First-principles data

Crystal & Symmetry & Method & Mean electron mass [electron masses] \\
\hline
LiZn2GaS4 & #121 & PBEsol+D3 & 0.22 \\